Computed values

PBEsol gives ordered Ag5PS4I1.5Cl0.5 (space group Cm, no. 8) an average bond length from I to its 5 closest atoms of 2.939 Å and an average bond length from Cl to its 5 closest atoms of 2.899 Å.